Simulation summary

When Sc2TiCo3 (Cmmm) is calculated with r2SCAN, the shear modulus is 75.3 GPa, the Young's modulus is 186 GPa, the Poisson ratio is 0.24, the density is 5.92 g/cm³, the hydrostatic bulk modulus is 119 GPa and the universal anisotropy index is 0.02.
We ran r2SCAN on GaInHf₄P₂ (P6̄m2) and found that its electrons per atom (filled shells, Hf 5d) is 3.1, its band centre from the Fermi level (filled shells, Hf 5d) is -2.86 eV, its electrons per atom (filled shells, In 5s) is 1.2, its band centre from the Fermi level (filled shells, In 5s) is -5.60 eV, its electrons per atom (filled shells, In 5p) is 2.2 and its band centre from the Fermi level (filled shells, In 5p) is -2.48 eV.
When 99Ru Mössbauer spectroscopy of Cu₂RuZr₃ (P4/mmm) is calculated with r2SCAN, the isomer shift against Ru metal (Ru) is -0.01 mm/s, the quadrupole coupling (Ru) is -0.13 mm/s, the field gradient Vzz (Ru) is -1.62 ×10²¹ V/m² and the field gradient's asymmetry (Ru) is 0.00.
When AuCuYCa (Amm2) is calculated with r2SCAN, the width of hyperbolic range is 0.00 eV and the mean interband ε2 from 800 to 2500 nm is 44.
When Sr2PbSe3 (Immm) is calculated with HSE06, the calculated least direct gap is 2.62 eV, the calculated band gap with spin-orbit coupling is 2.10 eV and the calculated least direct gap with spin-orbit coupling is 2.10 eV.
When Ag₂RaGeS₄ (I4̄2m) is calculated with r2SCAN, the field gradient Vzz (Ag) is 10.7 ×10²¹ V/m², the field gradient's asymmetry (Ag) is 0.00, the field gradient Vzz (Ra) is -3.13 ×10²¹ V/m², the field gradient's asymmetry (Ra) is 0.00, the field gradient Vzz (Ge) is 0.59 ×10²¹ V/m² and the field gradient's asymmetry (Ge) is 0.00.
We ran r²SCAN+rVV10 on C5H9N2O8Yb (C2221) and found that its hole mass (along c) is 35 m_e.
When Rh₂Ca₂Si (C2/c) is calculated with r2SCAN, the mean Bader charge (Ca) is 1.34 e, the mean Bader charge (Rh) is -1.52 e and the mean Bader charge (Si) is 0.37 e.